{"formula": "EtOH adsorbed on α-cristobalite SiO2(101) with 4.9 F per nm²", "case": "molecularly adsorbed at 0.61 per nm²", "xc": "rev-vdW-DF2//r2SCAN+rVV10", "remark": "not checked against measurements", "adsorption energy (negative if bound) [eV]": -0.40}